Computed values

| Crystal | Symmetry | Functional | Result |
|---|---|---|---|
| monoclinic TlThSe2Cl | P21/m | r2SCAN+rVV10 | field gradient Vzz (Tl) -2.78 ×10²¹ V/m²; field gradient's asymmetry (Tl) 0.63; field gradient Vzz (Th) 11.9 ×10²¹ V/m²; field gradient's asymmetry (Th) 0.17; quadrupole coupling size (Th) 893 MHz; highest NQR line (Th) 266 MHz |
| rhombohedral AlTiV2O6 | R3 | r2SCAN+U | largest spin moment within a sphere 1.97 μB |
| tetragonal Sr2Pt3Sn4Ge | P-4m2 | r²SCAN | interband ε2 (3 eV) 9.5; interband ε2 (5 eV) 6.8 |
| CsHgIrF6 | P312 | r²SCAN | electron mass (in the ab plane) 1.2 m_e; electron mass (along c) 1.5 m_e |
| monoclinic Co3Rh2 | C2/m | r²SCAN | plasma frequency 5.68 eV; rms Fermi velocity 4.27 ×10⁵ m/s; resistivity times mean free path 7.68 ×10⁻¹⁶ Ω m²; lowest plasma frequency 5.37 eV; highest plasma frequency 6.07 eV; resistivity times mean free path along best axis 7.40 ×10⁻¹⁶ Ω m² |
| monoclinic TlMoF6 | C2/m | r2SCAN+U | magnetic moment 0.12 μB per atom |
| Sr3Co(CN)3 | P63/m | r²SCAN | mean Bader charge (Sr) 1.53 e; mean Bader charge (Co) 0.01 e; mean Bader charge (C) 0.16 e; mean Bader charge (N) -1.69 e |
| orthorhombic NiRh5Al6 | Immm | r²SCAN | site moments (Ni) 0.21 μB |